HfGeO<sub>4</sub> [I-4m2] by DFT (PBEsol) => electron effective mass 0.50 m_e
SiO2 [P6322], -1.6% uniaxial strain along [11-20] by DFT (PBEsol) => electron effective mass 0.56 m_e [experiment: SiO2 (amorphous): electron mass 0.5 m_e (film, tunnelling effective mass, thermally grown thin oxide, Fowler-Nordheim tunnelling)]
SnBr<sub>2</sub>I<sub>2</sub> [C2/c], at 2 GPa by r2SCAN+D3(BJ) => electron effective mass 1.36 m_e
C6H8O4 [P1], at 3 GPa by r2SCAN+D3(BJ) (remark: doubtful: the cell's symmetry or starting geometry may have kept it from a lower structure) => electron effective mass 2.33 m_e
ordered Ga<sub>0.5</sub>Al<sub>0.5</sub>P [P-4m2], at 2 GPa by r2SCAN meta-GGA => electron effective mass 0.40 m_e
Na<sub>3</sub>VTe<sub>4</sub> [P-43m], on the lattice of Ag3VTe4 by r2SCAN+SOC => electron effective mass 1.61 m_e
K<sub>5</sub>AuAs<sub>2</sub> [R-3m] by DFT (PBEsol) => electron effective mass 0.22 m_e
Mg<sub>2</sub>HgZnTe<sub>4</sub> [R3m] by DFT (PBEsol) => electron effective mass 0.07 m_e
MgScNO [Pbcm], at 6 GPa by LAK => electron effective mass 0.68 m_e
BaSrCu<sub>2</sub>S<sub>2</sub>F<sub>2</sub> [P4mm] by DFT (PBEsol) => electron effective mass 0.51 m_e
KSbF<sub>6</sub> [Fm-3m] by r2SCAN meta-GGA => electron effective mass 1.07 m_e
InAlPSb [P3m1] by HSE06 hybrid DFT => electron effective mass 0.11 m_e
delafossite AgScO<sub>2</sub> [R-3m] by PBEsol+U => electron effective mass 0.59 m_e
CSe<sub>2</sub> [Cmce], at 3 GPa by PBEsol+D3 => electron effective mass 0.72 m_e
wolframite-type FeVO4 [P2/c] by r2SCAN meta-GGA (remark: doubtful) => electron effective mass 1.50 m_e
La<sub>5</sub>AgS<sub>8</sub> [I-4], -0.8% biaxial strain in the (100) plane by r2SCAN meta-GGA => electron effective mass 0.79 m_e